{"formula": "AlGa2Y6(10-10)", "sg": "P-62m, No. 189", "case": "6.7 Å thin film", "xc": "r2SCAN", "DOS near E_F (about ±0.2 eV) [states/eV per atom]": 1.197}
{"formula": "CsAuTeSe2", "sg": "C2/c", "case": "(001) surface, 10.9 Å film", "xc": "r2SCAN", "IP [eV]": 5.10}
{"formula": "In3Hg2Li3SeS7", "sg": "P1, No. 1", "xc": "r2SCAN", "orientationally averaged effective hole mass (harmonic average) [m_e]": 0.540, "G_Hill [GPa]": 16.36, "E_Hill [GPa]": 43.60, "Li3Hg2In3Se8–Li3Hg2In3S8 mixing energy (P-4 endmembers as reference) [meV per atom]": 4.658, "Poisson's ratio (Hill)": 0.332, "v_L (polycrystal) [km s⁻¹]": 3.753}
{"formula": "Pt4MoW", "case": "(110)-cut slab, roughly 8 Å in thickness, outermost Mo sites occupied by Fe", "xc": "PBEsol", "⟨d_NN⟩ [angstrom]": 2.626, "vertical distance between the top and bottom atoms [angstrom]": 5.735, "substituent–host nearest-neighbor distance in the film [angstrom]": 2.596}
{"formula": "Zn5CdTe6", "sg": "P3m1, No. 156", "case": "neutral zinc-site vacancy (site 5 of 5), 36-atom cell, chemical potentials of the pure elements", "xc": "PET-OMat-S (machine-learned potential)", "E_f [eV]": 2.12}
{"formula": "V3B3C(001)", "sg": "Cmcm, No. 63", "case": "7.4 Å thin film", "xc": "optB88-vdW", "work function [eV]": 4.83}
{"formula": "AlCo3Ti2(100)", "sg": "Cmmm, No. 65", "case": "4.1 Å thin film", "xc": "PBEsol", "work function [eV]": 4.42}
{"formula": "CaTi2O4-type Al2MgO4", "xc": "TASK", "calculated largest E_g near the Fermi energy [eV]": 7.794, "calculated HOMO-LUMO gap [eV]": 7.794}
{"formula": "Mo5W4Zr(101)", "sg": "P4/mmm, No. 123", "case": "6.2 Å thin film", "xc": "EAM (force field)", "γ_surf [J m⁻²]": 2.66}
{"formula": "SnSi5", "sg": "Cmc21, No. 36", "case": "indium incorporated on the silicon sublattice (site 2 of 5), sublattice concentration 1/30", "xc": "LDA", "DOS near E_F (about ±0.4 eV) [states/eV per atom]": 0.102}
{"formula": "ilmenite-type TiZnO3", "case": "sodium incorporated on the zinc sublattice, sublattice concentration 1/8", "xc": "HSE06", "remark": "doubtful: a missing or small moment may come from starting with too little spin, or none", "calculated HOMO-LUMO gap [eV]": 0.000}
{"formula": "W2CoPt5", "sg": "Amm2", "xc": "LAK", "remark": "doubtful: it includes the strain energy of another functional's geometry", "E_f [eV per atom]": -0.06}
{"formula": "Sr6ZnBi2", "sg": "P31m", "case": "neutral Sr vacancy (4-fold site), 27-atom cell", "xc": "HSE03", "remark": "doubtful: the average over energy may be far from the value at the Fermi level itself, and can even change the other way", "DOS near E_F (about ±0.4 eV) [states/eV per atom]": 0.357}
{"formula": "Ni3Nb2Si Laves phase", "case": "neutral silicon-site vacancy, supercell of 36 atoms", "xc": "HSE06", "remark": "doubtful: the average over energy may be far from the value at the Fermi level itself, and can even change the other way", "DOS near E_F (about ±0.4 eV) [states/eV per atom]": 0.873}
{"formula": "InPd2Ti(10-10)", "sg": "P63/mmc, No. 194", "case": "3.8 Å thin film", "xc": "PBEsol", "work function [eV]": 4.58}
{"formula": "WTa4C2N3", "sg": "Cm, No. 8", "case": "neutral nitrogen on the carbon site (site 2 of 2), supercell of 30 atoms", "xc": "optPBE-vdW", "DOS near E_F (about ±0.4 eV) [states/eV per atom]": 0.285}
{"formula": "BiCaO2I", "sg": "I4mm, No. 107", "case": "indium incorporated on the calcium sublattice, sublattice concentration 1/5", "xc": "LDA", "remark": "doubtful: it includes the strain energy of another functional's geometry", "substitution energy [eV]": 4.56}
{"formula": "Ag2CdSnS3Se", "sg": "Cm", "case": "Zn substituting for Ag, 1 in 8", "xc": "HSE06", "calculated HOMO-LUMO gap [eV]": 0.000}
{"formula": "Fe2WV(110)", "sg": "P4/mmm, No. 123", "case": "7.8 Å thin film", "xc": "PBEsol+DMFT", "max. long-lived d moment (PM state) [μB]": 0.456, "largest instantaneous d-shell moment m_inst [μB]": 1.972, "m*/m_band": 1.447}
{"formula": "Al3Ru5Ti2", "sg": "P-1, No. 2", "case": "iron incorporated on the aluminum sublattice (site 1 of 2), sublattice concentration 1/9", "xc": "r2SCAN", "substitution energy [eV]": 1.59}
{"formula": "BeCsCl3(110)", "sg": "C2/m, No. 12", "case": "14.0 Å thin film", "xc": "HSE06", "γ_surf [J m⁻²]": 0.10}
{"formula": "LaO2(100)", "sg": "Immm, No. 71", "case": "11.1 Å thin film", "xc": "PBEsol", "CBM depth below vacuum [eV]": 2.10}
{"formula": "sphalerite ZnTe(110)", "case": "4.3 Å thin film", "xc": "LAK", "remark": "doubtful: it includes the strain energy of another functional's geometry", "γ_surf [J m⁻²]": 0.25, "lab value": "surface energy = 0.56 J/m² ((110) face, fracture energy, fracture experiments)"}
{"formula": "Sn2GeSe6", "sg": "C2/m, No. 12", "xc": "rev-vdW-DF2", "mean atomic volume [Å³ per atom]": 25.2}